Simulation summary

## Ba₂IrZnO₆ (space group No. 225)
HSE results
remark: not the ground state
volume per atom: 13 Å3/atom

## L12 Ni₃Fe, -2% uniaxial strain along [110]
HSE results
lowest zone-center optical phonon frequency (negative if imaginary): 212.2 cm⁻¹

## CdPb₂SSe₂ (space group No. 36)
r²SCAN results
static ε_r: 35

## MgCdZn₂Se₄ (space group No. 121)
PET-MAD-S 1.6+D3(BJ) (machine-learned potential) results
lowest zone-center optical phonon frequency (negative if imaginary): 60.97 cm⁻¹
average κ_L at room temperature: 8.282 W/(m·K)
κ_lat ⊥ c at room temperature: 8.695 W/(m·K)
κ_L along the c axis at room temperature: 7.457 W/(m·K)
directionally averaged lattice thermal conductivity at room temperature without isotope scattering: 8.595 W/(m·K)

## Na₄H₂O₂BrCl (space group No. 6), -2% uniaxial strain along [010]
r²SCAN results
elastic strain energy: 1.272 meV atom⁻¹
uniaxial stress (+ tensile, − compressive): -1.294 GPa

## PdAg₅ (space group No. 65), +0.8% biaxial strain in the (100) plane
DFT-LDA results
density of electronic states g(E) within roughly 0.2 eV on either side of the Fermi level: 0.279 states/eV per atom

## kesterite-type Cu₂ZnSnSe₄
PET-OMAD-S (machine-learned potential) results
formation energy from the elements: -0.4 eV/atom
experiment: formation enthalpy = -391.91 kJ/mol, or -0.50773 eV/atom (298 K, calorimetry from elements)

## Ca₂ZrO₄ (space group No. 55)
HSE results
calculated minimum direct band gap: 5.486 eV

## Ca₂Rh₂Zn (space group No. 71)
HSE results
volume per atom: 20 Å3/atom

## Y2Fe4Si3Ge (space group Amm2), -2.4% biaxial strain in the (001) plane
DFT-LDA results
calculated E_g: 0.0 eV

## BaLaZn₂Si₂ (space group No. 164), +2% biaxial strain in the (0001) plane, other dimensions held
GGA-PBEsol results
density of electronic states g(E) within roughly 0.2 eV on either side of the Fermi level: 0.630 states/eV per atom
elastic strain energy: 9.604 meV atom⁻¹
⟨σ_∥⟩ (tension positive): 3.084 GPa

## Mg₂Co₃As (space group No. 166)
PBEsol+SOC results
density of electronic states g(E) within roughly 0.2 eV on either side of the Fermi level: 0.876 states/eV per atom
largest local magnetic moment (spin contribution): 0.732 Bohr magnetons
maximum absolute local orbital moment: 0.071 Bohr magnetons

## ScAgS₂ (space group No. 156)
TASK results
remark: doubtful
directionally averaged hole effective mass (harmonic mean): 0.544 mₑ

## Y₂Ti₂SiGe (space group No. 74)
vdW-DF-cx results
remark: doubtful: it includes the strain energy of another functional's geometry
formation energy from the elements: -0.7 eV/atom

## Fe₂BC (space group No. 38)
r²SCAN results
volume per atom: 8 Å3/atom

## Mo₃Mn (space group No. 65)
DFT-LDA results
density of electronic states g(E) within roughly 0.2 eV on either side of the Fermi level: 0.866 states/eV per atom
average band velocity magnitude at E_F: 4.261 10⁵ m/s
near-E_F spin polarization: 27.73 %
largest local magnetic moment (spin contribution): 1.761 Bohr magnetons

## Ta3Ru (space group Fm-3m)
OFR2 results
volume per atom: 16 Å3/atom

## Cd₂Zn₃S₂Te₃ (space group No. 160), +2.4% biaxial strain in the (0001) plane
HSE results
remark: without LO-TO splitting
highest Γ-point phonon frequency: 309 cm⁻¹

## ZnBr₃ (space group No. 5)
GAM results
remark: doubtful
average electron effective mass: 1.60 mₑ

## MoRu (space group P21/m)
HSE results
density of electronic states g(E) within roughly 0.2 eV on either side of the Fermi level: 0.825 states/eV per atom

## HfSnPtSe₆ (space group No. 146), +1.2% biaxial strain in the (0001) plane
HSEsol results
calculated minimum direct band gap: 1.646 eV

## KBC (space group P-6m2)
HSE03 results
calculated minimum direct band gap: 1.467 eV

## TaNb₃V₄Al₄ (space group No. 25), +1% biaxial strain in the (001) plane, other dimensions held
r2SCAN+SOC results
density of electronic states g(E) within roughly 0.4 eV on either side of the Fermi level: 0.828 states/eV per atom
elastic strain energy: 3.757 meV atom⁻¹
⟨σ_∥⟩ (tension positive): 3.864 GPa

## Na₂InGaH₄ (space group No. 38)
HSE results
calculated E_g: 1.5 eV